Calculated properties

intermetallic MoRuCo2 (I4/mmm) | SevenNet-0 (machine-learned potential) (remark: doubtful: it relaxed to a cell whose proportions differ from the given one's by over 8%; without LO-TO splitting) | highest zone-center phonon frequency 184 cm-1
PbNiTeO6 (P312) | DFT (r2SCAN) | volume 13.2 Å³/atom
intermetallic Ta2CoCuAl4 (R-3m) | SevenNet-0 (machine-learned potential) | formation energy -0.05 eV/atom
C13H6F4O4S (P2_12_12_1) | DD-RSH-CAM | calculated smallest direct gap 5.496 eV
Ni3CoGeSi3 (R3), +3% biaxial strain parallel to (0001), zero out-of-plane strain | DFT (r2SCAN) | density of states within about 0.2 eV of the Fermi level 0.365 states/eV per atom | energy relative to the unstrained cell 26.10 meV/atom | mean in-plane stress, positive in tension 11.36 GPa
Fe2YGeP (I4mm), [110] axis strained uniaxially by -2.4% | DFT (PBEsol) | volume 14.2 Å³/atom
intermetallic Nb2Cu3 (I4/mmm) | PET-OMat-S (machine-learned potential) | elastic constant C11 140.9 GPa | elastic constant C12 179.4 GPa | elastic constant C13 142.4 GPa | elastic constant C33 202.8 GPa | elastic constant C44 67.13 GPa
Y6In3O2 (yttrium indium oxide) (I4/mmm), +2.4% isotropic strain within the (001) plane | hybrid DFT (HSE06) | volume 25.3 Å³/atom
Co4Ni4N (cobalt nickel nitride) (I4/mmm) | DFT (r2SCAN) | density of states within about 0.2 eV of the Fermi level 0.885 states/eV per atom | spin polarisation near the Fermi level -77.90 % | largest spin moment on one atom 1.704 μB
intermetallic NbW4Mo2 (Cm), +3% biaxial strain parallel to (001), zero out-of-plane strain | SevenNet-0 (machine-learned potential) | energy relative to the unstrained cell 48.27 meV/atom | mean in-plane stress, positive in tension 14.51 GPa
intermetallic Co3Pt2Cu (C2/m) | vdW-DF-cx | density of states within about 0.2 eV of the Fermi level 0.843 states/eV per atom | spin polarisation near the Fermi level -60.81 % | largest spin moment on one atom 1.788 μB
CdGe2 (cadmium germanide) (R-3m) | DFT (r2SCAN) | density of states within about 0.2 eV of the Fermi level 0.286 states/eV per atom | mean Fermi velocity 10.65 10⁵ m/s | shear modulus (Hill average) 17.81 GPa | Young's modulus (Hill average) 48.25 GPa | elastic constant C11 98.44 GPa | elastic constant C12 31.33 GPa
MoNi3 (Pmmn) | PBEsol+DMFT | largest lasting moment of a d shell in the paramagnet 0.148 μB | largest instantaneous moment of a d shell 1.794 μB | mass enhancement of the quasiparticles 1.343
C2H6Hg (P2_1/c), pressure: 1 GPa | HSE06+D3 | calculated band gap 5.33 eV
B8 beryllium selenide | DFT (r2SCAN) | hole mass (harmonic mean over directions) 0.393 m_e
intermetallic InAl2 (I4/mmm) | MACE-MPA-0 (machine-learned potential) | formation energy 0.13 eV/atom